Simulation summary

compound & space group & case & functional & remark & result \\
\hline
InSn & C2/m & - & PBEsol & - & formation enthalpy 0.0 eV/atom \\
tetragonal NbCrC & P4/nmm & - & PBEsol & - & average volume per atom 11 Å3/atom \\
hexagonal NbWS2Se2 & P-6m2 & under 1.5 GPa pressure & PBE+D3(BJ) & - & mean density of states in a window of roughly ±0.2 eV centred on E_F 0.481 states/eV per atom \\
orthorhombic VMoSi4 & F222 & - & PBEsol & - & mean density of states in a window of roughly ±0.2 eV centred on E_F 0.537 states/eV per atom \\
monoclinic TiVO4 & Pc & - & WC & doubtful: the average over energy may be far from the value at the Fermi level itself, and can even change the other way & mean density of states in a window of roughly ±0.4 eV centred on E_F 0.364 states/eV per atom \\
Al2BN3 & P63mc & - & LDA & - & effective mass of electrons 0.50 m0 \\
hexagonal Be2YN2Cl & P-6m2 & - & GLLB-SC & doubtful & hole effective mass m_h* harmonically averaged over directions 1.266 m0 \\
monoclinic Zn2Hg2S2TeSe & Pm & (001) biaxial strain, ε = -1.5% & Stillinger-Weber (force field) & - & average volume per atom 25 Å3/atom \\